DFT results

## LiTiRhSn (F-43m)
DFT-HSE06 results
computed minimum vertical gap between the valence and conduction bands: 2.08 eV

## Ca(BH4)2 (P42/m)
DFT-HSE06 results
computed minimum vertical gap between the valence and conduction bands: 6.76 eV

## Ba4Bi2O (I4mm)
DFT-HSE06 results
computed minimum vertical gap between the valence and conduction bands: 1.10 eV
crystallographic density Dx: 6.19 g/cm³
energy relative to competing phases: -70 meV/atom

## Na2MgF4 (Pbam)
DFT-HSE06 results
computed minimum vertical gap between the valence and conduction bands: 8.92 eV

## CsAsO2 (Ama2)
DFT-HSE06 results
computed minimum vertical gap between the valence and conduction bands: 5.04 eV

## SrCoO2 (Cmmm)
DFT-r2SCAN results
computed minimum vertical gap between the valence and conduction bands: 0.45 eV

## PbZrF6 (P2/c)
DFT-HSE06 results
computed minimum vertical gap between the valence and conduction bands: 6.67 eV
computed band-gap energy (incl. SOC): 6.09 eV

## RbB2F7 (C2)
r2SCAN+rVV10 results
computed minimum vertical gap between the valence and conduction bands: 9.09 eV